Computed values

Task: estimate the r²SCAN result for Hg$_2$Zn$_2$O$_2$(SO$_4$)$_2$·H$_2$O [Pbcm, no. 57].
Answer: absolute value of the nuclear quadrupole coupling constant of hydrogen 0.203 MHz, max. NQR freq. (H) 0.158 MHz, zz component of the S electric-field-gradient tensor in its principal axis system -1.20 ×10²¹ V/m², η$_Q$(S) 0.77, absolute value of the nuclear quadrupole coupling constant of sulfur 2.01 MHz and max. NQR freq. (S) 1.10 MHz

Task: estimate the r²SCAN result for Al2 Co1 Pd1 [P4/mmm, no. 123].
Answer: absolute value of the nuclear quadrupole coupling constant of palladium 29.6 MHz, max. NQR freq. (Pd) 8.89 MHz, zz component of the Al electric-field-gradient tensor in its principal axis system 0.18 ×10²¹ V/m², η$_Q$(Al) 0.00, absolute value of the nuclear quadrupole coupling constant of aluminum 0.647 MHz and max. NQR freq. (Al) 0.194 MHz

Task: estimate the r²SCAN result for As1 Ge1 Ir2 La1 [P4/nmm, no. 129].
Answer: absolute value of the nuclear quadrupole coupling constant of germanium 19.6 MHz, max. NQR freq. (Ge) 3.27 MHz, zz component of the As electric-field-gradient tensor in its principal axis system -6.42 ×10²¹ V/m², η$_Q$(As) 0.00, absolute value of the nuclear quadrupole coupling constant of arsenic 48.2 MHz and max. NQR freq. (As) 24.1 MHz

Task: estimate the r²SCAN result for Ta3GeB [Cmcm].
Answer: absolute value of the nuclear quadrupole coupling constant of boron 0.336 MHz and max. NQR freq. (B) 0.168 MHz

Q: What does r²SCAN give for Ge1 Nb3 Si2 Ti3 [P-62m, no. 189]?
A: The absolute value of the nuclear quadrupole coupling constant of niobium is 23.1 MHz, the max. NQR freq. (Nb) is 3.78 MHz, the zz component of the Ge electric-field-gradient tensor in its principal axis system is -6.66 ×10²¹ V/m², the η$_Q$(Ge) is 0.00, the absolute value of the nuclear quadrupole coupling constant of germanium is 31.6 MHz and the max. NQR freq. (Ge) is 5.26 MHz.

Q: What does r2SCAN+rVV10 give for C$_2$H$_9$BKN [P2$_1$/c, no. 14]?
A: The absolute value of the nuclear quadrupole coupling constant of boron is 0.246 MHz, the max. NQR freq. (B) is 0.123 MHz, the zz component of the N electric-field-gradient tensor in its principal axis system is -9.76 ×10²¹ V/m², the η$_Q$(N) is 0.50, the absolute value of the nuclear quadrupole coupling constant of nitrogen is 4.82 MHz and the max. NQR freq. (N) is 4.23 MHz.

Q: What does r²SCAN give for Al3 Co2 Ni1 Zr3 [P-62m, no. 189]?
A: The absolute value of the nuclear quadrupole coupling constant of cobalt is 104 MHz, the max. NQR freq. (Co) is 22.3 MHz, the zz component of the Ni electric-field-gradient tensor in its principal axis system is 3.23 ×10²¹ V/m², the η$_Q$(Ni) is 0.00, the absolute value of the nuclear quadrupole coupling constant of nickel is 12.6 MHz and the max. NQR freq. (Ni) is 6.32 MHz.

Q: What does r²SCAN give for Sr2NiCu6Zn [C2/m]?
A: The absolute value of the nuclear quadrupole coupling constant of nickel is 11.4 MHz, the max. NQR freq. (Ni) is 5.72 MHz, the zz component of the Zn electric-field-gradient tensor in its principal axis system is -8.82 ×10²¹ V/m², the η$_Q$(Zn) is 0.00, the absolute value of the nuclear quadrupole coupling constant of zinc is 26.0 MHz and the max. NQR freq. (Zn) is 7.80 MHz.

Task: estimate the r²SCAN result for As1 Mn1 Ni14 [P4/mmm, no. 123].
Answer: absolute value of the nuclear quadrupole coupling constant of arsenic 3.37 MHz and max. NQR freq. (As) 1.68 MHz

Task: estimate the r²SCAN result for Nb2VGa2 [P4/mbm].
Answer: absolute value of the nuclear quadrupole coupling constant of vanadium 1.64 MHz, max. NQR freq. (V) 0.351 MHz, zz component of the Ga electric-field-gradient tensor in its principal axis system -1.87 ×10²¹ V/m², η$_Q$(Ga) 0.52, absolute value of the nuclear quadrupole coupling constant of gallium 7.73 MHz and max. NQR freq. (Ga) 4.04 MHz

Task: estimate the r²SCAN result for Hf6 In1 Ti1 [P4/mmm, no. 123].
Answer: absolute value of the nuclear quadrupole coupling constant of indium 85.2 MHz and max. NQR freq. (In) 14.2 MHz

Q: What does r2SCAN+rVV10 give for Sr3AsBrCl2 [P4/mmm]?
A: The absolute value of the nuclear quadrupole coupling constant of bromine is 57.6 MHz, the max. NQR freq. (Br) is 28.8 MHz, the zz component of the Cl electric-field-gradient tensor in its principal axis system is -4.12 ×10²¹ V/m², the η$_Q$(Cl) is 0.09, the absolute value of the nuclear quadrupole coupling constant of chlorine is 8.13 MHz and the max. NQR freq. (Cl) is 4.07 MHz.

Q: What does r2SCAN+rVV10 give for As1 Bi1 Br2 Ca4 [P2/m, no. 10]?
A: The absolute value of the nuclear quadrupole coupling constant of arsenic is 32.5 MHz and the max. NQR freq. (As) is 17.2 MHz.

Task: estimate the r²SCAN result for La1 Ni4 Si4 [I4/m, no. 87].
Answer: absolute value of the nuclear quadrupole coupling constant of nickel 2.38 MHz, max. NQR freq. (Ni) 1.35 MHz, zz component of the Si electric-field-gradient tensor in its principal axis system -2.44 ×10²¹ V/m² and η$_Q$(Si) 0.69

Task: estimate the r²SCAN result for La1 Mg1 Pd2 [Pmmn, no. 59].
Answer: absolute value of the nuclear quadrupole coupling constant of magnesium 8.58 MHz, max. NQR freq. (Mg) 2.49 MHz, zz component of the Pd electric-field-gradient tensor in its principal axis system 6.34 ×10²¹ V/m², η$_Q$(Pd) 0.30, absolute value of the nuclear quadrupole coupling constant of palladium 101 MHz and max. NQR freq. (Pd) 29.8 MHz

Task: estimate the r2SCAN+rVV10 result for C$_6$H$_4$INS$_2$ [P2$_1$2$_1$2$_1$, no. 19].
Answer: absolute value of the nuclear quadrupole coupling constant of iodine 343 MHz and max. NQR freq. (I) 99.6 MHz

Task: estimate the r2SCAN+U+rVV10 result for ZnVCl4 [P2/m].
Answer: absolute value of the nuclear quadrupole coupling constant of vanadium 0.405 MHz and max. NQR freq. (V) 0.086 MHz

Q: What does r²SCAN give for Ba1 Ca1 Pd2 [Amm2, no. 38]?
A: The absolute value of the nuclear quadrupole coupling constant of calcium is 1.68 MHz and the max. NQR freq. (Ca) is 0.350 MHz.

Q: What does r²SCAN give for Ba2Zn3GaGe4 [P-4m2]?
A: The absolute value of the nuclear quadrupole coupling constant of gallium is 16.3 MHz and the max. NQR freq. (Ga) is 8.14 MHz.

Q: What does r2SCAN+U give for O7 Pu1 Rb2 Ta2 [I4/mmm, no. 139]?
A: The absolute value of the nuclear quadrupole coupling constant of tantalum is 1559 MHz and the max. NQR freq. (Ta) is 333 MHz.

Task: estimate the r2SCAN+U+rVV10 result for Cl4 Na1 V1 [C2/c, no. 15].
Answer: absolute value of the nuclear quadrupole coupling constant of vanadium 10.2 MHz and max. NQR freq. (V) 2.19 MHz

Task: estimate the r²SCAN result for PbFCl-type calcium hydride chloride [P4/nmm, no. 129].
Answer: absolute value of the nuclear quadrupole coupling constant of hydrogen 0.0014 MHz, max. NQR freq. (H) 0.001 MHz, zz component of the Cl electric-field-gradient tensor in its principal axis system -1.82 ×10²¹ V/m², η$_Q$(Cl) 0.00, absolute value of the nuclear quadrupole coupling constant of chlorine 3.60 MHz and max. NQR freq. (Cl) 1.80 MHz

Task: estimate the r2SCAN+rVV10 result for Cl1 I1 O1 Rb4 [Cmcm, no. 63].
Answer: absolute value of the nuclear quadrupole coupling constant of iodine 70.1 MHz, max. NQR freq. (I) 20.6 MHz, zz component of the Cl electric-field-gradient tensor in its principal axis system -0.77 ×10²¹ V/m², η$_Q$(Cl) 0.61, absolute value of the nuclear quadrupole coupling constant of chlorine 1.51 MHz and max. NQR freq. (Cl) 0.801 MHz

Task: estimate the r2SCAN+rVV10 result for Br8 Ca3 Sr1 [R-3m, no. 166].
Answer: absolute value of the nuclear quadrupole coupling constant of calcium 1.03 MHz and max. NQR freq. (Ca) 0.220 MHz

Q: What does r²SCAN give for Ga1 Mn1 Mo2 N1 [P4/mmm, no. 123]?
A: The absolute value of the nuclear quadrupole coupling constant of manganese is 54.4 MHz, the max. NQR freq. (Mn) is 16.3 MHz, the zz component of the Ga electric-field-gradient tensor in its principal axis system is -3.08 ×10²¹ V/m², the η$_Q$(Ga) is 0.00, the absolute value of the nuclear quadrupole coupling constant of gallium is 12.7 MHz and the max. NQR freq. (Ga) is 6.36 MHz.

Q: What does r²SCAN give for F2 K1 Li1 [P4/nmm, no. 129]?
A: The absolute value of the nuclear quadrupole coupling constant of lithium is 0.052 MHz and the max. NQR freq. (Li) is 0.026 MHz.

Q: What does r²SCAN give for Eu1 H1 O5 S1 [P2$_1$/c, no. 14]?
A: The absolute value of the nuclear quadrupole coupling constant of sulfur is 2.52 MHz and the max. NQR freq. (S) is 1.30 MHz.

Task: estimate the r²SCAN result for Al1 Au4 Ba1 Mg2 [R-3m, no. 166].
Answer: absolute value of the nuclear quadrupole coupling constant of magnesium 4.66 MHz, max. NQR freq. (Mg) 1.40 MHz, zz component of the Al electric-field-gradient tensor in its principal axis system 0.58 ×10²¹ V/m², η$_Q$(Al) 0.00, absolute value of the nuclear quadrupole coupling constant of aluminum 2.06 MHz and max. NQR freq. (Al) 0.617 MHz

Task: estimate the r²SCAN result for Ag1 Ni1 Pd1 [P4/nmm, no. 129].
Answer: absolute value of the nuclear quadrupole coupling constant of palladium 16.4 MHz, max. NQR freq. (Pd) 4.91 MHz, zz component of the Ag electric-field-gradient tensor in its principal axis system -0.29 ×10²¹ V/m² and η$_Q$(Ag) 0.00

Task: estimate the r2SCAN+rVV10 result for Cl2 F6 Os1 Rb1 [Pmmn, no. 59].
Answer: absolute value of the nuclear quadrupole coupling constant of chlorine 110 MHz and max. NQR freq. (Cl) 55.2 MHz

Task: estimate the r2SCAN+rVV10 result for K$_2$PtBr$_4$ (potassium tetrabromoplatinate(II)) [P4/mmm, no. 123].
Answer: absolute value of the nuclear quadrupole coupling constant of bromine 296 MHz and max. NQR freq. (Br) 148 MHz

Q: What does r²SCAN give for Al1 Ga1 Mg1 O4 [P4$_1$22, no. 91]?
A: The absolute value of the nuclear quadrupole coupling constant of gallium is 8.58 MHz, the max. NQR freq. (Ga) is 4.88 MHz, the zz component of the Al electric-field-gradient tensor in its principal axis system is -0.28 ×10²¹ V/m², the η$_Q$(Al) is 0.88, the absolute value of the nuclear quadrupole coupling constant of aluminum is 0.995 MHz and the max. NQR freq. (Al) is 0.268 MHz.